Computed values

## diamond cubic elemental silicon(110) surface, 3.8-Å-thick slab passivated with hydrogen
HSE06@PBE results
calculated smallest direct gap: 2.869 eV
lab value: bulk Si (Fd-3m): smallest direct gap = 3.4 eV (300 K)

## ordered Sn0.3Ge0.3Si0.4 [Imm2]
DFT (PBE) results
lattice constant a: 4.174 Å
lattice constant b: 4.175 Å
lattice constant c: 29.59 Å

## GeSeSn2Te2(11-20) surface [P3m1], 8.5 Å slab
DFT-LDA results
electron affinity: 4.06 eV

## ordered Ge0.5Si4.5C2 [Cm], substitutional Ga on the Si site (site 4 of 9), 1 out of 18
r2SCAN meta-GGA results
density of states within about 0.4 eV of the Fermi level: 0.096 states/eV per atom